orthorhombic Zr<sub>3</sub>SiO<sub>8</sub> in Pmmm
functional: rigid-ion Morse (force field)
volume per atom: 10 Å^3/atom

trigonal InGa<sub>2</sub>SbAs<sub>2</sub> in P3m1
functional: DFT (PBEsol)
remark: doubtful
G<sub>VRH</sub>: 30.74 GPa
modulus of elasticity (Hill average): 78.23 GPa
single-crystal elastic constant C11: 102.1 GPa
single-crystal elastic constant C12: 37.96 GPa
single-crystal elastic constant C13: 30.19 GPa
single-crystal elastic constant C33: 114.5 GPa